Simulation summary

* cubic LaOs₄As₁₂ (Im-3, no. 204), neutral Os monovacancy (VOs), relative to the pure elements, supercell of 34 atoms: PBEsol formation energy 2.55 eV
* orthorhombic KCaCl₃ (Cmcm, no. 63), Na on the Ca site (NaCa), 1 out of 6: MACE-MPA-0 (machine-learned potential) substitution energy E_sub 3.28 eV
* trigonal K₃NaFe₂O₈ (P-3m1, no. 164), Ru on the Fe site (RuFe), 1 out of 6: PBEsol calculated largest energy gap near the Fermi level 0.757 eV, calculated gap between the highest occupied and lowest unoccupied levels 0.150 eV
* tetragonal Hg₃Zn₄S₇ (I-4m2, no. 119), Cl on the S site (ClS) (site 2 of 4), 1 out of 14: r²SCAN unit cell dimension a 3.950 angstrom, unit-cell parameter c 40.69 angstrom, mean distance between the dopant and its 4 nearest neighbours 2.735 angstrom, change in cell volume per atom 2.557 %
* triclinic Zn₂BiVO₆ (P-1, no. 2), As on the O site (As_O) (site 1 of 6), 1 out of 24: PBEsol M_tot per cell 1 Bohr magnetons, largest local magnetic moment (spin contribution) 0.282 Bohr magnetons
* trigonal MgY₂Rh₃(10-10) (P-3m1, no. 164), 4.0 Å thin film: r²SCAN (remark: doubtful) near-Fermi-level density of states (DOS, window half-width ≈ 0.2 eV) 0.508 states/eV per atom
* orthorhombic Ba₃Al₂Ge₂(100) (Immm, no. 71), 6.5 Å thin film: SevenNet-0 (machine-learned potential) surface energy σ 0.52 J/m2
* monoclinic ScAu₅ (C2/m, no. 12): PBEsol min. optical phonon freq. at Γ (imag. as negative) 66.79 cm-1
* Li3CuCl4 (R3m): DD-RSH-CAM calculated largest energy gap near the Fermi level 6.589 eV, calculated gap between the highest occupied and lowest unoccupied levels 6.589 eV
* trigonal Ba₆GaSb₂ (P31m, no. 157), neutral Sb monovacancy (VSb), relative to the pure elements, supercell of 27 atoms: PBEsol formation energy 3.27 eV
* hexagonal VSn₂ (P6₂22, no. 180): r²SCAN C13 54.00 GPa, C33 223.1 GPa, C44 58.04 GPa, largest local magnetic moment (spin contribution) 1.249 Bohr magnetons, ν (Hill average) 0.255, longitudinal sound speed in the polycrystalline material 4.704 km/s
* AuCuSi2 (P2/m), neutral Au-on-Si antisite, 32-atom cell: PBEsol near-Fermi-level density of states (DOS, window half-width ≈ 0.4 eV) 0.235 states/eV per atom